Computed values

Within r2SCAN+D3(BJ), PCl2 (P-1) is found to have an energy of formation of -0.71 eV/atom.